DFT results

NbW in R-3m; WC (remark: doubtful: it includes the strain energy of another functional's geometry); energy per atom referenced to the Cmme structure 466.7 meV atom⁻¹
B2 W$_{0.5}$Mo$_{0.5}$; PW91 (remark: doubtful: it includes the strain energy of another functional's geometry); energy per atom referenced to the Cmme structure -11.72 meV atom⁻¹
rhombohedral TiMo in R-3m, #166; PBEsol (remark: doubtful: it includes the strain energy of another functional's geometry); energy per atom referenced to the Cmme structure 204.1 meV atom⁻¹